First-principles data

CHOH adsorbed on Mo(321) precovered with 3.0 (CH3)3CN per nm², 1.67 nm² cell by RPBE//rev-vdW-DF2 (remark: the same calculation in rev-vdW-DF2 missed its lab check on clean surfaces; the layer rearranges into a lower form than its reference; the search may have missed a lower arrangement of the layer; the clean surface's cell may differ in width) => change in adsorbate binding energy from the clean surface (positive = weakened, negative = strengthened) 0.49 eV